[r²SCAN+rVV10] Ba2HfS4(001) with a hexagonal C(0001) overlayer (remark: this method failed a lab check: work of separation): separation work = 0.314 J/m^2